Simulation summary

Q: What does LAK + Landauer transport give for the Σ25 (430)[001] symmetric tilt grain boundary in rock-salt TiN (remark: the same calculation in r2SCAN missed its lab check on pure metals' clean boundaries)?
A: The specific resistance is 0.778 fΩ m², the mean electron reflectance is 49.4 % and the areal Landauer conductance is 0.6347 ×10¹⁵ S/m².

Q: What does HSE06-D3//r²SCAN+rVV10 give for HF adsorbed on AlN(0001), F-terminated at θ = 3/4 with respect to top Al (not dissociated, surface concentration 1.00E14 cm-2) (remark: not checked against measurements; partly dissociated, with a bond stretched by over 18%; the slab has an unscreened polarization field; a bond of the surface opens)?
A: The E_slab+ads − E_slab − E_ads,free is -1.58 eV.